First-principles data

formula  case  method  remark  quadrupole interaction constant C_Q of the ⁷¹Ga nucleus [MHz]
amorphous InGaZnO4  Ga atom (bonded to 5 O; 3.41 Å from the defect) at interstitial H (charge -1; as H on metal; nearest metals Zn at 1.6 Å, Zn at 1.8 Å, In at 2.7 Å, In at 2.7 Å and Zn at 3.2 Å)  HSE06 on r2SCAN geometries  such values missed their lab check; a learned potential made the glass; usually not the lowest form at this charge; includes a lasting rearrangement of the glass; the sign means little, as η is near 1  -8.5